Computed values

Task: estimate the r2SCAN meta-GGA result for Al6NiCo5 in Cmmm.
Answer: energy of formation -0.57 eV/atom

Q: What does HSE06 hybrid DFT give for Ga5In2P5Sb2 in R3m?
A: The calculated band gap is 0.35 eV.

Q: What does vdW-DF-cx give for Al4Cu2Ta3 in C2/m (remark: doubtful: it includes the strain energy of another functional's geometry)?
A: The energy of formation is -0.12 eV/atom.

Task: estimate the PET-OMat-S (machine-learned potential) result for VFe2Ni5 in I4/mmm.
Answer: lowest optical phonon at the zone centre (negative if imaginary) 119.5 cm⁻¹